DFT results

compound, system, method, remark, result
amorphous InGaZnO4 with 6.9×10¹⁴ OH/cm², "reaction O-Si(SiCl3)Cl2* + H2O → O-Si(SiCl3)Cl(OH)* + HCl (co-reactant's ligand exchange; following O-H* + Si2Cl6 → O-Si(SiCl3)Cl2* + HCl; the grafted Si is bonded to one O of the surface; SiCl3 = trichlorosilyl), periodic surface cell, 1.16 nm²", transition-state theory on HSE06-D3(BJ)//r2SCAN+rVV10, r2SCAN+rVV10 missed its lab check on barriers; one patch of a glass that a learned potential made, "log10 of the rate of crossing the barrier in s⁻¹ (from the gas at 1 Torr, per free site, 100 °C) 1.3; log10 of the rate of crossing the barrier in s⁻¹ (from the gas at 1 Torr, per free site, 200 °C) 1.4; log10 of the rate of crossing the barrier in s⁻¹ (from the gas at 1 Torr, per free site, 300 °C) 1.5; log10 of the rate of crossing the barrier in s⁻¹ (from the gas at 1 Torr, per free site, 400 °C) 1.6; log10 of the rate constant of crossing the barrier in s⁻¹ (from an intermediate, 100 °C) 1.7; log10 of the rate constant of crossing the barrier in s⁻¹ (from an intermediate, 200 °C) 4.1"
amorphous SiO2 with 4.1 OH per nm², "band of the bend of OH bonded to Si (the lower in wavenumber of 2 such; one mode per cell) at the reacting site after the step O-SiHCl2* + H2O → O-SiHCl(OH)* + HCl (earlier: SiHCl3 binds at O-H and loses Cl as HCl), 1.5 nm² cell", r2SCAN+rVV10, "such values missed their lab check in r2SCAN+rVV10; one small patch, and a learned potential made the glass; the product may have lower forms", harmonic wavenumber 1098 cm-1; harmonic wavenumber with D in place of H 824 cm-1
amorphous InGaZnO_x (In/Ga/Zn molar ratio 5/1/3), "O atom (bonded to 2 In, 1 Ga and 1 Zn at 1.89 to 2.27 Å), non-defective cell, melt-quench realization 3", LAK on r2SCAN geometries, such values missed their lab check; a learned potential made the glass, quadrupole coupling C_Q of ¹⁷O 1.91 MHz
"silicon dangling bond backed by one germanium, one oxygen and one silicon atom near the interface of HfO2/SiO2 on Si0.75Ge0.25(001) strained to the silicon lattice", "0.6 Å into the Si0.75Ge0.25 from interface 1, the upper (001) face of Si0.75Ge0.25 against SiO2, total charge 0, reaction: Si• + HCl → Si-Cl + H", RPBE, "one path at one site in one model; the molecule starts bonded to another atom; the released atom ends up bonded, not free; an end point may not be fully relaxed; not checked against measurements", energy of the initial state relative to the neutral dangling bond alone and HCl in the gas -0.09 eV
reaction RuF4* → RuF3* + F* on Al-terminated RuAl(100) precovered with 5.6 CH3 per nm², cell cross-section 1.07 nm^2, rev-vdW-DF2, "this method missed its lab check on clean surfaces' barriers; the layer rearranges into a higher form than its reference, and a lower one may exist", "activation barrier from the adsorbed reactant 0.70 eV; reverse activation barrier from the separately adsorbed products 1.97 eV; energy of the transition state less that on the clean surface, both relative to the gas 1.45 eV"
Sc-substituted wurtzite GaN (33.3% cation-site substitution), "film orientation (0001), biaxial strain 0%, one Ga32Sc16N48 SQS, switching path: uniform, via layered hexagonal", GGA-PBEsol, the same calculation in r2SCAN+rVV10 missed its lab check; real films switch at far lower fields, intrinsic coercive field from the path's steepest slope (forward) 24.0 MV/cm; intrinsic coercive field from the path's steepest slope (backward) 24.1 MV/cm
TiO2 (rutile), "(101)-oriented film under +3% biaxial strain, space group P1", DFT-LDA, not checked against measurements, strain energy relative to the stress-free cell 61.3 meV per formula unit; mean in-plane stress (positive if tensile) 9.7 GPa
"HBr on unpassivated, bare Cu(111)", "not dissociated, surface concentration 1.14E14 cm-2", r2SCAN+rVV10, "at best metastable, as a reacted form is lower in r2SCAN+rVV10", net Bader charge on the adsorbate 0.03 e; work function change on adsorption -0.36 eV